Simulation summary

Calculations on chalcopyrite CuAlSe2 (space group I-42d) (+2.25% uniaxial strain along [110]) with LAK yield a computed energy gap of 1.8 eV. Experiment gives unstrained CuAlSe2 (I-42d) a band gap of 2.6 eV. Calculations on ScCuSnS3 (space group P21/m) with HSE06 yield a computed energy gap of 1.6 eV. Calculations on CsLiSnBr4Cl2 (space group C2) with DD-r²SCANH yield a computed energy gap of 5.2 eV. Calculations on La2ZnAl3 (space group #166) with HSE06 yield a computed energy gap of 0.0 eV.